Computed values

Formula; Space group; Method; Result
CsNi(SeO4)2; R-3; r²SCAN+U; "cesium electric field gradient (Vzz) 5.86 ×10²¹ V/m²; Cs quadrupolar asymmetry parameter ηQ 0.46; magnitude of the Cs quadrupole coupling constant 0.486 MHz; highest-frequency Cs NQR line 0.102 MHz; nickel electric field gradient (Vzz) -5.90 ×10²¹ V/m²; Ni quadrupolar asymmetry parameter ηQ 0.12"
CuMg14MnO16; Pmmm; r²SCAN+U; "magnitude of the Mn quadrupole coupling constant 7.78 MHz; highest-frequency Mn NQR line 2.14 MHz"
LiBa2AlO4; P21/m; r2SCAN meta-GGA; "average Bader volume of Li 3.2 Å^3; average Bader volume of Ba 23.7 Å^3; average Bader volume of Al 3.5 Å^3; average Bader volume of O 17.0 Å^3"
Fr2CuF6; I4/mmm; HSE06 hybrid DFT; calculated E_gap 2.03 eV